compound & method & remark & highest occupied level relative to the bulk valence band maximum [eV] & lowest empty level relative to the bulk conduction band minimum [eV] \\
\hline
Σ3 [1-10] asymmetric tilt CSL boundary joining the (11-1) and (-1-15) planes in diamond-cubic silicon & r2SCAN meta-GGA & from thin grains and few k-points, so it can be tenths of an eV off; a lower structure may exist & -0.14 & 0.15 \\
Σ15 (5-12)[11-2] symmetric tilt grain boundary in diamond-cubic C & DFT (PBEsol) & from thin grains and few k-points, so it can be tenths of an eV off; a lower structure may exist & -0.25 & -0.16 \\
Σ83 (735)[11-2] symmetric tilt grain boundary in rock-salt MgO & r2SCAN meta-GGA & from thin grains and few k-points, so it can be tenths of an eV off; the two grains' band edges are offset, which narrows the gap & 0.40 & -1.46 \\
the (111) twin boundary in monoclinic HfO2 & DFT (PBEsol) & from thin grains and few k-points, so it can be tenths of an eV off; the two grains' band edges are offset, which narrows the gap & 0.21 & 0.20 \\